Calculated properties

We ran DFT-r2SCAN on a dilute solid solution of indium in hexagonal WC (remark: it replaces W; with a chemical potential of -0.35 eV for the replaced atom) and found that its heat of solution with respect to the pure elemental solute is 5.48 eV.
When Ga_Ge-v_O in rutile GeO2 (P42/mnm) is calculated with DFT-r2SCAN, the pairing energy (Ga_Ge^-1 + v_O^+2 ⇌ (Ga_Ge-v_O)^+1, isolated defects minus complex) is 1.07 eV and the pairing energy (Ga_Ge^-1 + v_O^0 ⇌ (Ga_Ge-v_O)^-1, isolated defects minus complex) is 0.34 eV.